Calculated properties

Task: estimate the HSE result for the (1 0 0) Au1 Cu1 Ge2 La1 surface in I-4m2 (8.5-Å-thick slab).
Answer: density of states within about 0.2 eV of the Fermi energy 0.369 states/eV per atom

Q: What does GGA-PBEsol give for the (0 0 1) Co1 Cr3 surface in Cmcm (8.0-Å-thick slab) (remark: doubtful)?
A: The density of states within about 0.2 eV of the Fermi energy is 1.259 states/eV per atom, the spin polarization around the Fermi energy is 30.80 % and the maximum spin magnetic moment on a single atom is 1.321 μ_B.

Q: What does HISS give for a film, in (100) orientation, of Al8 Mo2 Nb1 (~14 Å thick, indexed on the ordered crystal's axes, outermost Al replaced by Cu)?
A: The density of states within about 0.2 eV of the Fermi energy is 0.241 states/eV per atom.

Task: estimate the DFT-LDA result for Fe3 Mn2 in C2/m.
Answer: density of states within about 0.2 eV of the Fermi energy 1.128 states/eV per atom, spin polarization around the Fermi energy 49.41 % and maximum spin magnetic moment on a single atom 2.267 μ_B

Q: What does DFT-LDA give for the (1 0 0) Al1 Cu2 La1 Mg1 surface in I-4m2 (6.2-Å-thick slab) (remark: doubtful)?
A: The density of states within about 0.2 eV of the Fermi energy is 0.905 states/eV per atom.

Q: What does HSE give for the (1 1 0) Ba1 In1 Sr1 surface in F-43m (11.5-Å-thick slab)?
A: The density of states within about 0.2 eV of the Fermi energy is 1.328 states/eV per atom.

Task: estimate the DFT-LDA result for In1 Pt1 Sr1 in P-62m.
Answer: density of states within about 0.2 eV of the Fermi energy 0.554 states/eV per atom

Q: What does GGA-PBEsol give for the (1 0 0) Cd6 S1 Se5 surface in Cmmm (8.4-Å-thick slab)?
A: The density of states within about 0.2 eV of the Fermi energy is 0.236 states/eV per atom.